Calculated properties

1. PoGa2S4 [I4/m]: r²SCAN hole mass (harmonic mean over directions) 0.952 m_e, highest zone-centre vibration of the computed cell 401.8 cm⁻¹
2. cesium strontium bromide [Pnma]: HSE06 calculated smallest direct gap 5.504 eV
3. BaGa3In [I4mm]: PET-OMAD-S (machine-learned potential) shear modulus (Hill average) 13.82 GPa, Young's modulus (Hill average) 37.66 GPa, elastic constant C11 59.86 GPa, elastic constant C12 38.14 GPa, elastic constant C13 36.23 GPa, elastic constant C33 71.78 GPa
4. ordered Zr0.5Ti0.5O2 [C2], +3% biaxial strain parallel to (001): GGA-PBEsol volume 13.1 Å³/atom
5. TaWS3Te [P3m1], uniaxial ε_[1-100] = +3%, ε⊥ = 0: r2SCAN+D3(BJ) density of states within about 0.2 eV of the Fermi level 0.432 states/eV per atom, energy relative to the unstrained cell 11.12 meV/atom, uniaxial stress, positive in tension 5.634 GPa
6. Li2CaSi [F-43m]: B3PW91 calculated smallest direct gap 1.907 eV
7. Ru3AuAl4 [Pmmm]: GGA-PBEsol (remark: without LO-TO splitting) highest zone-center phonon 365 cm-1
8. Cs3TaS2Se2 [Fmm2], +2% equibiaxial strain in (001), other strain components zero: GGA-PBEsol energy relative to the unstrained cell 3.599 meV/atom, mean in-plane stress, positive in tension 0.725 GPa
9. Tl2ZrF6 [P-3m1], +3% biaxial strain parallel to (0001): SevenNet-l3i5 (machine-learned potential) energy relative to the unstrained cell 3.837 meV/atom, mean in-plane stress, positive in tension 1.014 GPa
10. ordered AuAlSe1.5Te0.5 [C2], pressurized to 6 GPa: r²SCAN longest distance from Se to its first shell of neighbours 2.501 Å, change in volume -12.74 %
11. CsSnCl2Br [Cm]: GGA-PBEsol mean distance from the Cl site to its first shell of neighbours 2.674 Å
12. RuAsP [Pmn21], +3% biaxial strain in the (001) plane: r²SCAN energy relative to the unstrained cell 34.19 meV/atom, mean in-plane stress, positive in tension 11.11 GPa
13. Mo2CrMn3 [R-3m], +0.5% biaxial strain parallel to (0001): r²SCAN volume 12.4 Å³/atom
14. MgGa2Se2Te2 [C2]: GGA-PBEsol hole mass (harmonic mean over directions) 0.268 m_e, shear modulus (Hill average) 17.22 GPa, Young's modulus (Hill average) 43.99 GPa, Poisson's ratio (Hill average) 0.277, longitudinal speed of sound in a polycrystal 3.393 km/s
15. BaAu3 [R-3m]: PET-OMat-S (machine-learned potential) bulk modulus 54 GPa
16. ZrNiSi [P4/nmm]: r²SCAN volume 15.1 Å³/atom
17. anti-CdI2-type dititanium oxide [P-3m1], +1% [1-100] uniaxial strain: r²SCAN lattice constant a 2.973 Å, lattice constant c 4.798 Å, density 5.082 g/cm³, mean distance to the nearest neighbour 2.137 Å, shortest distance from Ti to its first shell of neighbours 2.137 Å, longest distance from Ti to its first shell of neighbours 2.150 Å [experiment: unstrained Ti2O (hexagonal, P-3m1): a = 2.959, c = 4.845 Å, density = 5 g/cm³ (X-ray density)]
18. Sc2YGaN4 [C2/m]: HSE06 calculated smallest direct gap 2.196 eV, hole mass (harmonic mean over directions) 0.459 m_e, shear modulus (Hill average) 119.7 GPa, Young's modulus (Hill average) 298.8 GPa, Poisson's ratio (Hill average) 0.248, longitudinal speed of sound in a polycrystal 8.142 km/s
19. MgZn5 [R32]: PET-OMAD-S (machine-learned potential) volume 14.9 Å³/atom
20. Ta2MoSi6 [C222]: SCAN density of states within about 0.2 eV of the Fermi level 0.290 states/eV per atom
21. Ag2AlBS4 [I-4], +1.5% biaxial strain parallel to (001): mTASK calculated smallest direct gap 3.768 eV
22. ordered AuIn0.5Al0.5SSe [C2], -1% biaxial strain parallel to (010): GGA-PBEsol volume 23.6 Å³/atom
23. GaB2P2Sb [P3m1]: PET-MAD-S 1.6 (machine-learned potential) shear modulus (Hill average) 80.13 GPa, Young's modulus (Hill average) 192.7 GPa, elastic constant C11 217.3 GPa, elastic constant C12 55.66 GPa, elastic constant C13 40.71 GPa, elastic constant C33 264.0 GPa
24. Mg5SSe4 [R3m]: HSE06 density 3.044 g/cm³, mean distance to the nearest neighbour 2.536 Å, lattice constant a 4.167 Å, lattice constant c 51.09 Å, mean distance from the Mg site to its 4 nearest neighbours 2.553 Å